At the r²SCAN+U level, the calcium nickel vanadium oxide Ca3NiV12O32 (C2/m) shows a K0 of 76 GPa.
At the r²SCAN+rVV10 level, La2Cu3Zn2 (Cmcm) shows a theoretical density of 7.29 g/cm^3, an E_compound − E_competing phases of 33 meV/atom, an E_coh of 3.69 eV atom⁻¹ and an electronic density of states at the Fermi level N(EF) of 0.63 per eV per atom.
According to r²SCAN, the (116) surface plane of strontium palladium arsenide Sr2Pd3As3 (Immm) has an E_surf of 0.76 J m⁻².
At the r²SCAN level, LaAu5Zn intermetallic (I-4m2) shows a formation enthalpy of -0.54 eV atom⁻¹.
According to evGW0 from r²SCAN, InIBr (C2) has an evGW0 direct band gap of 4.39 eV.
According to r²SCAN, the (112) surface plane of ThNi2Sn2 intermetallic (P4/nmm) (no spin) has a workfunction of 4.04 eV.
At the r²SCAN+rVV10 level, CaAl4 intermetallic (I4/mmm) shows a formation enthalpy of -0.21 eV atom⁻¹.
According to r²SCAN, the niobium iron nitride Nb4Fe2N (Fd-3m) has a K0 of 211 GPa.
At the r²SCAN level, Sc3Zr2In3 (Immm) shows an elongation of the equilibrium crystal shape of 1.1, a flatness of the Wulff construction of 1.217, an average surface energy of the equilibrium crystal shape of 1.25 J m⁻², a formation energy of a 5-nanometer particle of -0.201 eV atom⁻¹ and a Wulff crystal sphericity of 0.92.
According to r²SCAN, the (11-23) surface plane of SmAuPb intermetallic (P6_3mc) has an E_surf of 1.03 J m⁻².
At the r²SCAN+rVV10 level, AgS2 (P21/c) shows a theoretical density of 4.31 g/cm^3, an E_compound − E_competing phases of 146 meV/atom and an E_coh of 3.05 eV atom⁻¹.
At the r²SCAN+rVV10 level, the (311) surface plane of Tl3PbBi intermetallic (C2/m) shows an E_surf of 0.45 J m⁻².
According to r²SCAN, Zr2NbC2 (C2/m) has a total magnetic moment per atom of 0.00 μ_B/atom.
At the r²SCAN level, the tantalum tungsten boride Ta44WB90 (C2/m) shows a mean atomic volume of 9.1 Å³ per atom.
At the r²SCAN+rVV10 level, CuSiAsTe (R3m) shows a theoretical energy gap of 0.00 eV.
According to r²SCAN, the (100) surface plane of Ca3Pd2Ga9 intermetallic (Immm) has a workfunction of 3.98 eV.
At the r²SCAN level, rock-salt HfN (Fm-3m) shows a surface energy γ of the lowest-energy face in its most stable termination at the nitrogen-rich limit of 1.64 J m⁻² and an electron work function for the energetically most favorable surface orientation and termination in the nitrogen-rich limit of 2.11 eV.
At the r²SCAN level, HgCd2Te3 (P3m1) shows a K0 of 40 GPa.
At the r²SCAN level, the cesium erbium magnesium telluride CsErMgTe3 (Cmcm) shows a formation enthalpy of -1.46 eV atom⁻¹.
At the r²SCAN level, the SrAs2S4(001) surface (P1) (remark: may be polar) shows an E_surf of 0.20 J m⁻².
At the r²SCAN+rVV10, against HSE06's band edges level, Ni in an interstitial position in magnesium mercury telluride Mg2HgTe3 (Cc) shows a donor ionisation energy (EC − ED) of 0.89 eV and a distance of the deepest charge transition level from the closer band edge of 0.89 eV.
According to r²SCAN, Sr8Mn4SnGe7O4S24 (Cm) has a mean atomic volume of 23.8 Å³ per atom.
At the r²SCAN+rVV10 level, the (10-1) surface plane of KV3O8 (potassium trivanadate) (P2_1/m) shows an E_surf of 0.49 J m⁻².
At the r²SCAN+rVV10 level, the (10-12) surface plane of potassium tin antimonide KSnSb (P6_3mc) (remark: may be polar) shows an E_surf of 0.56 J m⁻².